- Ru self-diffusion in bulk hcp Ru: r2SCAN (remark: this method missed its lab check) Ru monovacancy formation energy 2.89 eV, energy required to form a Ru self-interstitial 8.69 eV